compound & space group & theory & B0 [GPa] & measured \\
\hline
OZn & F-43m & PBE+D3(BJ) & 137 & OZn (wurtzite, P63mc): bulk modulus = 144 GPa (Voigt average from measured single-crystal stiffnesses) \\